{"formula": "tetragonal MoSi₂", "sg": "I4/mmm, no. 139", "case": "Rh-on-Mo substitution", "xc": "PBEsol on r2SCAN geometries", "remark": "not checked against measurements; may not be converged with the cell's size", "solution energy of Rh relative to bulk Rh and bulk Mo [eV]": 1.04}
{"formula": "bare (0001) face of beta-Si₃N₄", "case": "surface Si atom (bonded to 3 N, and to N of the adsorbate; 0.3 Å below the adsorbate-free surface's top heavy atom; one of 3 alike) beside intact adsorbed Ti(NMe2)4, adsorption density 0.67 nm⁻²", "xc": "r2SCAN on r2SCAN+rVV10 geometries", "remark": "the surface is metastable, as it has a lower form; at best metastable, as a reacted form is lower", "Si Bader charge (ground state) [e]": 3.03, "Bader charge on Si in the core-hole state, including the charge of the hole [e]": 2.92, "max–min spread in initial-state Si 2p3/2 chemical shifts among like atoms [eV]": 0.16}
{"formula": "amorphous In-Ga oxide (In:Ga = 1:5)", "case": "Ga atom (bonded to 4 O; 3.22 Å from the defect) at interstitial H (charge +1; as a hydroxyl; nearest metals Ga at 2.3 Å, Ga at 2.5 Å, Ga at 2.6 Å, Ga at 3.0 Å and Ga at 3.2 Å)", "xc": "r2SCAN", "remark": "such values missed their lab check; a learned potential made the glass", "⁷¹Ga QCC (C_Q) [MHz]": -19.7, "EFG tensor asymmetry": 0.42}
{"formula": "InP", "case": "complex formed by a Mg-on-In substitution and a Si-on-In substitution, charge 0, Cs symmetry, local vibrational mode: the 8th highest of 12 found about its light atoms, in a phonon gap", "xc": "r2SCAN", "remark": "further local modes may be missing", "squared amplitude of the normalized mass-weighted eigenvector on a P atom 2.28 Å from the defect Si": 0.19, "kinetic energy distribution (KED) fraction for the Mg atom in the defect": 0.18, "kinetic energy distribution (KED) fraction for the Si atom in the defect": 0.16, "squared amplitude of the normalized mass-weighted eigenvector on a P atom 2.31 Å from the defect Si": 0.08, "squared amplitude of the normalized mass-weighted eigenvector on a P atom 2.54 Å from the defect Mg": 0.04, "kinetic energy fraction of the mode localized on the larger contributor of the 2 P neighbors at 2.32 Å from the defect Si": 0.04}
{"formula": "Si-Si bond of SiF₂-Si on an edge of an H-terminated ten-atom silicon cluster (a (100) surface model), oxidized by peroxyacetic acid in the presence of HF in water", "case": "3 extra waters included explicitly, relative to the preassociated etchant at 1 M, multistep oxidation path", "xc": "LC-ωPBE-D3(BJ)/SMD//B3LYP-D4", "remark": "this method missed its lab check", "ΔG‡ at 25 °C (maximum rise in G from the reactants or any prior minimum) [kJ/mol]": 72.3, "decadic logarithm of the Eyring–Polanyi rate per bond in s⁻¹ at 25 °C with the pre-formed etchant complex at 1 mol dm⁻³": 0.1}
{"formula": "bare (010) face of beta-Ga₂O₃", "case": "C atom (in C4H10Al; bonded to 3 H and C; 2.2 Å above the adsorbate-free surface's top heavy atom) of reacted AlEt3 (split into C4H10Al (on Ga and O) and C2H5 (on Ga)), adsorption density 0.73 nm⁻²", "xc": "HSE06 ΔSCF on r2SCAN+rVV10 geometries", "remark": "its lab check passed, but had no case like this; the surface is metastable, as it has a lower form; other products may be lower", "BE(C 1s) relative to E_vac of the surface prior to adsorption (single-line experimental calibration) [eV]": 290.76}
{"formula": "tetragonal HfSiO₄", "sg": "I4₁/amd, no. 141", "case": "Co-on-Hf substitution, total magnetic moment 4 μB for q = -1 and 3 μB for q = -2", "xc": "HSE06 + one-dimensional multiphonon theory", "remark": "a real capture probably passes through an excited state; from an extrapolated curve; other routes probably dominate; depends on where the coupling is taken; such values missed their lab check badly, and real capture can be far faster", "σp(T = 300 K) for direct multiphonon capture of a hole at a defect of charge -2 [cm²]": 2e-19, "σp(T = 150 K) for direct multiphonon capture of a hole at a defect of charge -2 [cm²]": 8.2e-20, "σp(T = 450 K) for direct multiphonon capture of a hole at a defect of charge -2 [cm²]": 8.3e-19, "nonradiative hole capture coefficient at 300 K, direct multiphonon emission, for a centre initially in charge state -2 [cm³/s]": 1.3e-12, "activation energy of the hole capture cross section near 300 K for charge state -2 [eV]": 0.07}
{"formula": "ligand loss from adsorbed Mo(N(CH₃)₂)4 to adsorbed Mo(N(CH₃)₂)3 plus adsorbed N(CH₃)₂ on the (321) face of molybdenum precovered with 10.8 O per nm²", "case": "A = 1.67 nm²", "xc": "harmonic transition-state theory on rev-vdW-DF2", "remark": "this method missed its lab check on clean surfaces' barriers; the layer rearranges into a higher form than its reference, and a lower one may exist; the barrier may be far too high, as the path may not begin at the reactant's lowest pose; may be too fast, as any rise to the separated fragments isn't counted", "log10 k_fwd (s⁻¹) at 200 °C": 6.8, "log10 k_fwd (s⁻¹) at 300 °C": 7.8, "log10 k_fwd (s⁻¹) at 400 °C": 8.6}